{"formula": "gaseous AsOF3", "case": "name: trifluorooxoarsenic", "xc": "ωB97M-V//ωB97X-D3(BJ)", "change in the cation's energy on relaxing from the neutral's geometry [eV]": -0.75, "change in the anion's energy on relaxing from the neutral's geometry [eV]": -1.59}
{"formula": "hexagonal La2O3", "sg": "P-3m1", "case": "vacancy of O, in its lowest form at each charge", "xc": "DD-r2SCAN", "remark": "not checked against measurements", "transition level above valence band (+1/0) [eV]": 4.68, "pressure coefficient of the transition level's height above the valence band (+1/0) [meV/GPa]": 17, "pressure coefficient of the transition level's depth below the conduction band (+1/0) [meV/GPa]": -14}
{"formula": "Pd2Si", "sg": "P-62m", "case": "randomly placed Si vacancies, 3.2 per 100 lattice sites, or 10% of the Si sites", "xc": "LDA on PBEsol geometries", "remark": "many defects may have changed form on relaxing", "density of states at the Fermi level [states/(eV atom)]": 0.31}
{"formula": "orthorhombic Rh2Si", "sg": "Pnma, orthorhombic", "case": "monocrystalline with (011) top facet, current flow in the plane of that facet and normal to [100], zero surface specularity", "xc": "r2SCAN + a Boltzmann size-effect model", "remark": "not checked against measurements; its bulk resistivity comes from a calculation that missed its lab check", "thin-film resistivity at 295 K (5 nm thick) [μΩ cm]": 60.4, "thin-film resistivity at 295 K (10 nm thick) [μΩ cm]": 53.3, "thin-film resistivity at 295 K (20 nm thick) [μΩ cm]": 50.0}
{"formula": "amorphous indium gallium zinc oxide with an atomic ratio of In:Ga:Zn = 1:3:2", "case": "O atom (neighbours Ga at 1.84 Å (which has 4 O), Ga at 1.88 Å (3 O), Zn at 2.03 Å (4 O), Zn at 2.37 Å (5 O); 2.85 Å from the defect) at an O vacancy (charge +1; the missing O was bonded to 1 In, 1 Ga and 2 Zn; nearest metals Ga at 1.6 Å, Zn at 1.8 Å, In at 2.6 Å, Zn at 2.8 Å and Ga at 3.4 Å)", "xc": "LAK on r2SCAN geometries", "remark": "a learned potential made the glass; this form is never the stable one in HSE06", "net s spin on the atom (in its PAW sphere) [electrons]": 0.006, "net p spin on the atom (in its PAW sphere) [electrons]": 0.056}
{"formula": "rutile TiO2", "case": "(111) film at +3% biaxial strain, space group Cc", "xc": "LDA", "remark": "not checked against measurements", "calculated band gap [eV]": 1.91}
{"formula": "monoclinic ZrO2(-111), hydroxylated (4.5 bridging OH per nm²)", "case": "MoCl5 adsorbed on a full inhibitor layer of (dimethylamino)trimethylsilane (bound by SiMe3(NMe2) + H* → SiC3H9* + C2H7N; 3.0 per nm²), less one molecule per cell,, surface cell area 1.33 nm²", "xc": "HSE06-D3(BJ)//r2SCAN+rVV10", "remark": "not checked against measurements; includes a rearrangement of the surface", "molecular adsorption energy (negative if bound) [eV]": -2.33}
{"formula": "gas-phase dissociative ionization e⁻ + SiH3(hmds) → SiH2(hmds) + H⁺ + 2 e⁻", "case": "hmds: bis(trimethylsilyl)amido", "xc": "PBE0-D3(BJ)//ωB97X-D3(BJ)", "remark": "not checked against measurements", "thermochemical threshold energy at 0 K [eV]": 17.29}